Computed values

Within r²SCAN+rVV10//rev-vdW-DF2, the reaction Ru(PhEt)(chd)* + O* → Ru(PhEt)* + cyclo[CH(O)CH2CH2CHCHCH]* on Ru(10-15) (PhEt: ethylbenzene, chd: 1,3-cyclohexadiene) (remark: the same calculation in rev-vdW-DF2 missed its lab check; a bond is so stretched that an adsorbate may be little more than its pieces; an adsorbate's ring lies on the surface, and has nearly left its metal; the saddle is only one stage's, and another may be higher; the barrier may be too low, as DFT didn't follow the whole path; the barrier may be far too high, as the path may not begin at the reactant's lowest pose; the path may not begin at the reactant's pose; DFT didn't follow the whole path; the saddle is mainly another motion than the bond's breaking) is found to have an activation energy relative to the separately adsorbed reactants of 2.95 eV.

CO2(ads) → CO(ads) + O(ads) on Ir(211) at an O precoverage of 5.5 nm⁻² (1.09 nm² cell) was studied in harmonic transition-state theory on rev-vdW-DF2 (remark: this method missed its lab check on clean surfaces' barriers), where its log₁₀ of the forward rate constant kf (s⁻¹) at 200 °C equals 2.2, its log₁₀ of the forward rate constant kf (s⁻¹) at 300 °C equals 3.7, its log₁₀ of the forward rate constant kf (s⁻¹) at 400 °C equals 4.7, its log10 of the reverse rate coefficient in s⁻¹ per surface site at 300 °C, for unit coverages of the reacting species equals 5.0 and its log10 of the reactive sticking probability at 300 °C, assuming no blocking by the layer equals -8.3.